r2SCAN run on monoclinic hafnia [P21/c], defect pair of a substitutional Si impurity at the Hf site and a substitutional Y impurity at the Hf site, defect charge of -1 finished: Bader effective charge of an individual O atom at a distance of 0.5 Å from the defect center = -1.50 e, Bader effective charge of an individual Hf atom at a distance of 2.5 Å from the defect center = 2.62 e, Bader effective charge of an individual O atom at a distance of 2.6 Å from the defect center = -1.30 e, O QTAIM charge (single atom, 2.7 Å from the defect centre, lower-valued of 2 site types there) = -1.50 e, net Bader charge of one oxygen atom located 2.7 Å from the center of the defect, for the higher-valued of 2 kinds of site there = -1.36 e, O QTAIM charge (single atom, 2.8 Å from the defect centre, lower-valued of 2 site types there) = -1.46 e